DFT results

carborundum (SiC) (P63mc), Ge substituting for Si at the (0001) stacking fault, (4,1) in Zhdanov notation,, polytype 4H, Zhdanov numbers along the outward normal of the Si face, net charge 0
functional: r²SCAN (VASP)
remark: not checked against measurements
segregation energy (on the site nearest the fault plane, negative if bound, from the bulk's hexagonal site): 0.020 eV
segregation energy (on the lowest site near the fault, negative if bound, from the bulk's hexagonal site): 0.001 eV